DFT results

compound; space group; functional; calculated least direct gap [eV]
Rb2AgInBr6; R-3; HSE; 2.32
orthorhombic TlInSnS4; Pmma; HSE; 2.08